r²SCAN run on O12Pb3Sr4Zr (space group P-1) finished: cell volume per atom = 14.5 Å^3/atom
HSE12 run on Ag8Au2InSb (space group C2/m), at 5 GPa finished: cell volume per atom = 17.7 Å^3/atom
PET-MAD-S 1.6 (machine-learned potential) run on AlGa2InP4 (space group R3m) finished: cell volume per atom = 21.6 Å^3/atom
HSE06+D3 run on CaClO (space group C2/m) finished: cell volume per atom = 19.9 Å^3/atom